At the DFT (PBEsol) level, the band of the bend of SiH bonded to three Si (the higher in wavenumber of 2 such; one mode per cell) at the reacting site after the step Si-H* + Ir(acac)3 → Si-Ir(acac)2* + Hacac on Si(100)-(2×1) with the dangling bond of each dimer atom saturated by H (supercell cross-section 1.2 nm²) (remark: the product may have lower forms) shows a harmonic frequency ω of 639 1/cm.
According to r2SCAN+rVV10, the band of the C-H stretch of CH bonded to two C and Hf (10 modes per cell) at the reacting site after the step O-H* + HfCp2Cl2 → O-Hf(C5H5)2Cl* + HCl on hydroxylated ($\bar{1}$11) surface of monoclinic HfO$_2$ with 2.3 terminal OH/nm² and 2.3 bridging OH/nm² (supercell cross-section 1.3 nm²) (remark: such values missed their lab check in r2SCAN+rVV10; the product may have lower forms) has a harmonic vibrational frequency (intensity-weighted average) of 3203 1/cm, an anharmonic wavenumber estimated from a Morse potential of 3077 1/cm and a vibrational wavenumber in the harmonic approximation with hydrogen exchanged for deuterium of 2371 1/cm.
At the PBEsol at r2SCAN's lattice level, S on N's site next to interstitial H in BN [F-43m] (charge 0, C3v symmetry, local vibrational mode: the 2nd highest of 2, a bend or wag of H across its bond to B, 2-fold degenerate) shows a harmonic frequency ω of 1865 1/cm.
At the rev-vdW-DF2 level, the band of the torsion of OH bonded to Hf (one mode per cell) at the reacting site before the step Hf-O-H* + ZnEt2 → Hf-O-ZnEt* + C2H6 (earlier: HfCl4 binds at O-H and loses Cl as HCl, then H2O replaces the grafted group's Cl with OH, releasing HCl (three times)) on low-cristobalite SiO$_2$(101) (single-silanol coverage: 4.9 nm⁻²) (supercell cross-section 1.6 nm²) (remark: such values missed their lab check in r2SCAN+rVV10; less sure, as it couples to atoms that were held) shows a harmonic frequency ω of 419 1/cm.
At the rev-vdW-DF2 level, the band of the twist of CH2 bonded to C and three Mo (mixed with the rock of CH3 bonded to C; antisymmetric deformation of CH3 bonded to C; one mode per cell) at the reacting site before the step Et* + H* → C2H6 (earlier: C2H6 dissociates at a bond to H) on bare molybdenum (110) substrate (supercell cross-section 1.1 nm²) (remark: such values missed their lab check in r2SCAN+rVV10) shows a harmonic frequency ω of 1128 1/cm.
According to rev-vdW-DF2, the band of the N-H stretch of weakly hydrogen-bonded NH bonded to two Si (3 modes per cell) at the reacting site before the step N-H* + HfCl4 → N-HfCl3* + HCl on (0001)-oriented β-Si$_3$N$_4$ with 6.0 NH$_2$ and 6.0 NH surface species per nm² (supercell cross-section 1.5 nm²) (remark: such values missed their lab check in r2SCAN+rVV10) has a harmonic vibrational frequency (intensity-weighted average) of 3260 1/cm.
At the DFT (PBEsol) level, the band of the O-H stretch of hydrogen-bonded OH bonded to two Al (the lower in wavenumber of 2 such; one mode per cell) at the reacting site after the step O-H* + HfCl4 → O-HfCl3* + HCl on a-Al$_2$O$_3$ terminated by OH at an areal density of 7.2 nm⁻² (supercell cross-section 1.1 nm²) (remark: such values missed their lab check in r2SCAN+rVV10; one small patch, and a learned potential made the glass; other bonds also changed, which the equation doesn't show; the product may have lower forms) shows a harmonic frequency ω of 2524 1/cm.
According to rev-vdW-DF2, the band of the symmetric As-H stretch of AsH2 bonded to Ge (one mode per cell) at the reacting site after the step AsH3(g) → AsH2* + H* (at the two atoms of one dimer (bare Ge and bare Ge)) on Ge(001)-2×1 surface without adsorbates (supercell cross-section 2.6 nm²) (remark: the product may have lower forms) has a harmonic frequency ω of 2027 1/cm.
At the r2SCAN+rVV10 level, the band of the O-C stretch of CH3 bonded to O (one mode per cell) at the reacting site before the step OMe* → O* + CH3* (earlier: OMe is adsorbed alone) on bare ruthenium (0001) substrate (supercell cross-section 1.0 nm²) (remark: such values missed their lab check in r2SCAN+rVV10) shows a harmonic frequency ω of 1006 1/cm and a vibrational wavenumber in the harmonic approximation with hydrogen exchanged for deuterium of 990 1/cm.
At the DFT (r2SCAN) level, a complex of S on the As site and the H interstitial in CuAu-I ordered GaInAs$_2$ [P$\bar{4}$m2] (In and Ga in alternate (001) planes (the real alloy is mostly random), charge 0, Cs symmetry, local vibrational mode: the 2nd highest of 5, a bend or wag of H across its bond to Ga) shows a harmonic frequency ω of 786 1/cm, a harmonic vibrational frequency (64-site supercell, single k-point) of 785 1/cm and a harmonic frequency with the defect's H replaced by D of 558 1/cm.
At the r2SCAN+rVV10 level, a loss peak (mostly the scissor of NH2 bonded to Ga) in the infrared difference spectrum (after less before, reacting groups only, field normal to the surface, 20 cm-1 line width) of the step N-H* + HfCl4 → N-HfCl3* + HCl on GaN(10$\bar{1}$0) surface with each top-layer Ga capped by one NH$_2$ and each top-layer N by one H (supercell cross-section 1.0 nm²) (remark: the product may have lower forms) shows a harmonic frequency ω of 1557 1/cm.
According to DFT (PBEsol), the band of the Mo-Cl stretch of Cl bonded to Mo (one mode per cell) at the reacting site before the step MoO2Cl* → MoO2* + Cl* (earlier: MoO2Cl2 dissociates at its bond to Cl) on bare tungsten (110) substrate (supercell cross-section 1.1 nm²) (remark: such values missed their lab check in r2SCAN+rVV10; other bonds also changed, which the equation doesn't show) has a harmonic frequency ω of 380 1/cm.
According to DFT (PBEsol), the band of the Ga-O stretch of O bonded to Ga and W (one mode per cell) at the reacting site before the step O-WF5* + H2O → O-WF4(OH)* + HF (earlier: WF6 binds at O-H and loses F as HF) on a-InGaZnO$_4$ terminated by OH at an areal density of 6.9 nm⁻² (supercell cross-section 1.2 nm²) (remark: such values missed their lab check in r2SCAN+rVV10; one small patch, and a learned potential made the glass; less sure, as it couples to atoms that were held) has a harmonic frequency ω of 448 1/cm.